DFT results

formula	space group	theory	remark	result
CrCuAs2Se6	C2	r2SCAN+rVV10	-	density 5.30 g/cm³; energy above competing phases 113 meV/atom; cohesive energy 3.25 eV/atom
CuGeO3	P21/c	r2SCAN	the magnetic order is undecided	largest atomic moment 0.67 μB; magnetisation 0.00 T; lead of parallel spins over the best other order -2 meV per magnetic atom